Within r2SCAN+rVV10, C18H13ClN2O2 (P-1) is found to have a m* of holes at 7° from the normal to (001) of 2.2 mₑ, a mh* at 3° from [1−10] of 3.7 mₑ and a mh* at 6° from [110] of 25 mₑ.
Within r2SCAN+U+rVV10, TlAg2MoCl6 (R-3) is found to have a hole eff. mass (ab plane) of 4.9 mₑ and a hole effective mass along c of 11 mₑ.
Within r²SCAN, cadmium diphosphide (P21/c) is found to have a hole effective mass along c of 0.17 mₑ, a hole effective mass along a* of 1.5 mₑ and a hole effective mass along [010] of 6.8 mₑ.
Within r²SCAN, Mg2C3 (C2/m) is found to have a m* of holes at 27° from the normal to (001) of 0.59 mₑ, a hole effective mass along [010] of 2.1 mₑ and a hole effective mass mh* at 27° from [100] of 4.1 mₑ.
As2F8Pd (C2/m) was studied in r2SCAN+rVV10, where its hole effective mass along [010] equals 7.9 mₑ, its m* of holes at 12° from the normal to (001) equals 8.5 mₑ and its hole effective mass mh* at 12° from [100] equals 27 mₑ.
Within r2SCAN+rVV10, Br4ClNa5 (Immm) is found to have a hole effective mass along the a axis of 0.84 mₑ and a hole effective mass along [010] of 3.0 mₑ.
Within r²SCAN, CuF9Hg2Rb3 (C2/m) is found to have a hole effective mass along [010] of 0.92 mₑ and a mh* at 19° from [10−1] of 1.5 mₑ.
Within r2SCAN+rVV10, AgBaCdCl6 (C2) is found to have a hole effective mass along [010] of 2.4 mₑ and a hole effective mass mh* at 2° from [100] of 23 mₑ.
S4Tl3U (Cmmm) was studied in r2SCAN+rVV10, where its hole effective mass along c equals 0.48 mₑ, its hole effective mass along the a axis equals 0.65 mₑ and its hole effective mass along [010] equals 36 mₑ.
Within r2SCAN+rVV10, InCrS3 (P21/m) is found to have a hole effective mass along c of 0.44 mₑ, a hole effective mass along [010] of 1.8 mₑ and a hole effective mass along a* of 3.0 mₑ.
AgCaSe3Y (Cmcm) was studied in r²SCAN, where its hole effective mass along c equals 0.36 mₑ, its hole effective mass along the a axis equals 1.4 mₑ and its hole effective mass along [010] equals 1.9 mₑ.
Within r2SCAN+rVV10, I3K3O2Rb4 (Immm) is found to have a hole effective mass along [010] of 0.53 mₑ and a hole effective mass along the a axis of 9.6 mₑ.
Within r2SCAN+rVV10, zinc indium telluride (P-42m) is found to have a hole eff. mass (ab plane) of 0.52 mₑ and a hole effective mass along c of 0.62 mₑ.
C16H10Br12 (P-1) was studied in r2SCAN+rVV10, where its effective mass of holes at 14° to the ac-plane normal equals 2.1 mₑ, its mh* at 21° from [101] equals 7.2 mₑ and its mh* at 14° from [10−1] equals 14 mₑ.
NaLiSr2Br6 (R3) was studied in r2SCAN+rVV10, where its hole eff. mass (ab plane) equals 7.5 mₑ and its hole effective mass along c equals 2.0 mₑ.
Within r²SCAN, CsI3O13V2 (Ima2) is found to have a hole effective mass along c of 0.54 mₑ, a hole effective mass along the a axis of 7.0 mₑ and a hole effective mass along [010] of 14 mₑ.
AgF6FePb (P42nm) was studied in r2SCAN+U, where its hole eff. mass (ab plane) equals 5.7 mₑ.
Within r2SCAN+U, Fe2Li3O6Rh (C2/m) is found to have a hole effective mass along the a axis of 3.6 mₑ, a hole effective mass along [010] of 3.6 mₑ and an out-of-plane hole effective mass (⊥ ab) of 8.1 mₑ.
weberite-type NbO7Pr3 was studied in r²SCAN, where its hole effective mass along [010] equals 1.1 mₑ, its hole effective mass along the a axis equals 2.5 mₑ and its hole effective mass along c equals 5.3 mₑ.
Within r²SCAN, F7FrRb2Si (P4/mbm) is found to have a hole effective mass along c of 0.51 mₑ.
AsCuK2 (Cmcm) was studied in r2SCAN+rVV10, where its hole effective mass along c equals 2.3 mₑ, its hole effective mass along [010] equals 2.6 mₑ and its hole effective mass along the a axis equals 3.9 mₑ.
Ca3N6PuSm2 (C2/m) was studied in r²SCAN, where its hole effective mass along the a axis equals 1.1 mₑ, its hole effective mass along [010] equals 1.2 mₑ and its out-of-plane hole effective mass (⊥ ab) equals 2.8 mₑ.
Within r2SCAN+rVV10, potassium tetrachlorostannate(II) (Cmmm) is found to have a hole effective mass along [010] of 2.9 mₑ, a hole effective mass along c of 4.4 mₑ and a hole effective mass along the a axis of 6.4 mₑ.
Within r2SCAN+rVV10, C6H4N4O2Zn (P212121) is found to have a hole effective mass along the a axis of 8.2 mₑ, a hole effective mass along [010] of 12 mₑ and a hole effective mass along c of 12 mₑ.
CuMg2O8P2 (P-1) was studied in r²SCAN, where its hole effective mass mh* at 13° from [100] equals 3.6 mₑ, its effective mass of holes at 17° to the ac-plane normal equals 9.0 mₑ and its hole mass 15° off the c-axis equals 20 mₑ.
Within r2SCAN+rVV10, Cs2PoBr2Cl4 (I4/mmm) is found to have a hole eff. mass (ab plane) of 2.7 mₑ and a hole effective mass along c of 0.86 mₑ.
Within r2SCAN+U, Mg5NiO6 (C2/m) is found to have a hole effective mass mh* at 5° from [100] of 5.1 mₑ, a hole effective mass along [010] of 5.8 mₑ and a m* of holes at 5° from the normal to (001) of 23 mₑ.
Within r²SCAN, NaLi2AsS4 (Pmn21) is found to have a hole effective mass along [010] of 0.85 mₑ, a hole effective mass along the a axis of 1.8 mₑ and a hole effective mass along c of 3.3 mₑ.
Within r²SCAN, Ca2O6SmTa (Pc) is found to have a m* of holes at 16° from the normal to (001) of 5.2 mₑ, a hole effective mass along [010] of 6.7 mₑ and a hole effective mass mh* at 16° from [100] of 11 mₑ.
Within r²SCAN, GeSe4Zn2 (I-42m) is found to have a hole eff. mass (ab plane) of 0.94 mₑ and a hole effective mass along c of 0.84 mₑ.
trivanadium pentoxide (P-1) was studied in r2SCAN+U, where its mh* at 17° from [110] equals 2.7 mₑ, its m* of holes at 9° from the normal to (001) equals 4.3 mₑ and its mh* at 13° from [1−10] equals 5.5 mₑ.
Within r²SCAN, CmClF2 (Cmcm) is found to have a hole effective mass along c of 1.7 mₑ, a hole effective mass along the a axis of 9.5 mₑ and a hole effective mass along [010] of 20 mₑ.